Simulation summary

compound  symmetry  method  remark  highest optical phonon frequency at Γ [cm⁻¹]
Y2CuAu  #225  PBEsol+U  without LO-TO splitting  164
Gd3GaC  #221  DFT (PBEsol)  without LO-TO splitting  273
NbMo  #74  DFT-LDA  without LO-TO splitting  260
BeCd3Te4  R3m  DFT (r2SCAN)  without LO-TO splitting  460
Ba3SnS4O  R3m  MACE-MPA-0 (machine-learned potential)  without LO-TO splitting  585
Rb2Pd3Se4  #69  DFT (r2SCAN)  without LO-TO splitting  248
RbIF2  P63/mmc  DFT (PBEsol)  without LO-TO splitting  466
Fe5Co3  #155  PET-OMat-S (machine-learned potential)  without LO-TO splitting  340